Computed values

r²SCAN+rVV10 predicts that a (001)-oriented ferroelectric PbZr0.5Ti0.5O3 film (P4mm) sandwiched between short-circuited TiC(001) electrodes (17 cation planes thick, ending in PbO, ordered alloy, rock-salt TiC strained to fit the film, abrupt single-domain model, planes counted from the interface that the polarization points away from) (remark: not checked against measurements; the electrode is strained by up to 7.7%) has an out-of-plane polar displacement of cations relative to anions in cation layer 7 of 0.41 angstrom, an out-of-plane polar displacement of cations relative to anions in cation layer 8 of 0.31 angstrom, an out-of-plane polar displacement of cations relative to anions in cation layer 9 of 0.41 angstrom, an out-of-plane polar displacement of cations relative to anions in cation layer 10 of 0.31 angstrom, an out-of-plane polar displacement of cations relative to anions in cation layer 11 of 0.41 angstrom and an out-of-plane polar displacement of cations relative to anions in cation layer 12 of 0.31 angstrom.

r²SCAN+rVV10 gives a shorted capacitor of wurtzite Al0.67Sc0.33N (0001) between Ti-ended TiN(111) electrodes (8 cation planes thick, ordered alloy with zigzag chains of the rarer cation, rock-salt TiN strained to fit the film, abrupt single-domain model, polarized from bottom to top, with one N vacancy in the layer of cation plane 4 from the bottom, one per 55 Å², neutral cell, planes counted from the interface that the polarization points away from) (remark: not checked against measurements; the electrode is strained by up to 5.6%) an out-of-plane polar displacement of cations relative to anions in cation layer 7 of 0.56 angstrom and an out-of-plane polar displacement of cations relative to anions in cation layer 8 of 0.60 angstrom.